Computed values

optB88-vdW//r2SCAN+rVV10 run on amorphous SiO2 with 4.1 OH/nm², reaction O-[C4H12NSi]* + Hf(NEtMe)4 → O-Hf(NEtMe)3* + [C4H12NSi]NEtMe (Hf(NEtMe)4 = tetrakis(ethylmethylamido)hafnium) at a full inhibitor layer of bis(dimethylamino)dimethylsilane (bound by SiMe2(NMe2)2 + H* → SiC4H12N* + C2H7N; 2.1 per nm²), lateral cell area: 1.45 nm² (remark: not checked against measurements; an unconfirmed saddle; one patch of a glass that a learned potential made; the slab has a lower form) finished: ETS relative to the separated reactants = 1.18 eV, Ea from the adsorbed state = 2.31 eV